monoclinic HfO2 (space group P21/c), N on O's site next to interstitial Cu, charge +1, spin 1/2, on the O site with 3 Hf at a mean 2.08 Å, about C1 symmetry, nucleus: O with 1 Cu at 1.95 Å and 3 Hf at 2.15 to 2.19 Å, 1.95 Å from the atom with the most spin, mean of 2 alike by hybrid DFT (HSE06) -> ¹⁷O principal hyperfine coupling constant (smallest in magnitude) -31.0 MHz, intermediate-magnitude principal value of the ¹⁷O hyperfine tensor -31.3 MHz, oxygen-17 hyperfine interaction tensor eigenvalue farthest from zero -83.8 MHz, core-polarisation term of the isotropic ¹⁷O HFCC 14.1 MHz